PET-OMat-S (machine-learned potential) predicts that rock-salt LaSe [Fm-3m] (+1.5% biaxial strain in the (001) plane, other dimensions held) has a softest optical mode frequency at q = 0 (negative if unstable) of 161.2 cm^-1. DFT-PBEsol gives half-Heusler LiCdN [F-43m] a softest optical mode frequency at q = 0 (negative if unstable) of 294.8 cm^-1. PET-OMAD-S (machine-learned potential) gives rock salt zirconium monocarbide ((001)-plane biaxial strain: -1.5%) a softest optical mode frequency at q = 0 (negative if unstable) of 382.6 cm^-1. PET-OMAD-S (machine-learned potential) predicts that WSi2Ru [Fm-3m, #225] has a softest optical mode frequency at q = 0 (negative if unstable) of 146.0 cm^-1.